Simulation summary

formula  system  functional  remark  initial-state contribution to the Zn 2p XPS binding-energy shift from the pristine crystal, averaged over 4 atoms 2.5 Å from the defect centre [eV]  initial-state contribution to the Se 3d XPS binding-energy shift from the pristine crystal, averaged over 6 atoms 2.9 Å from the defect centre [eV]  initial-state contribution to the Zn 2p XPS binding-energy shift from the pristine crystal, averaged over 6 atoms 4.7 Å from the defect centre [eV]  initial-state contribution to the Se 3d XPS binding-energy shift from the pristine crystal, averaged over 2 atoms 4.9 Å from the defect centre [eV]
zinc-blende ZnSe  H in an interstitial position next to H in an interstitial position (H_{i}–H_{i}), charge 0  DFT (r2SCAN)  such values missed their lab check, which had only other elements  -0.01  -0.04  -0.01  0.02